The reaction O-H* + Ru(EtCp)2 → O-Ru(EtCp)* + EtCpH (Ru(EtCp)2 = bis(ethylcyclopentadienyl)ruthenium) at a full inhibitor layer of butyltrihydroxysilane (bound by Si(nBu)(OH)3 → SiC4H11O3* + H*; 2.8 per nm²), less one molecule per cell, on methylated a-SiO2 (SiOCH model) with 2.8 Si-CH3 and 1.4 OH per nm² (in-plane cell area 1.45 nm², pressure of the gas 10 Pa) was studied in transition-state theory on ωB97M-V//r2SCAN+rVV10 (remark: not checked against measurements; one patch of a glass that a learned potential made; the slab may have a lower form; with estimated vibrations), where its log10[k(250 °C)/s⁻¹] for the adsorbed precursor state reacting equals -14.4. The reaction N-H* + Si3H8 → N-SiH(SiH3)2* + H2 on a-Si3N4 with 4.3 NH2/nm² and 4.3 NH/nm² (in-plane cell area 1.16 nm², pressure of the gas 10 Pa) was studied in transition-state theory on ωB97M-V//r2SCAN+rVV10 (remark: r2SCAN+rVV10 missed its lab check on sticking probabilities; a higher saddle may lie on the way; a lower path may exist; its edge-sharing tetrahedra may be unusually reactive; one patch of a glass that a learned potential made; the slab has a lower form; with estimated vibrations), where its log10[k(250 °C)/s⁻¹] for the adsorbed precursor state reacting equals -3.8. Within transition-state theory on optB88-vdW//r2SCAN+rVV10, the reaction O-[C6H11]* + MoO2Cl2 → O-MoOCl2(O[C6H11])* at a full inhibitor layer of 3-hexyne (bound by hexyne + H* → C6H11*; 2.5 per nm²) on amorphous HfO2 with 6.7×10¹⁴ OH/cm² (in-plane cell area 1.19 nm², pressure of the gas 10 Pa) (remark: not checked against measurements; from a constrained structure, not a true saddle; one patch of a glass that a learned potential made; with estimated vibrations) is found to have a log10[k(400 °C)/s⁻¹] for the adsorbed precursor state reacting of 2.1.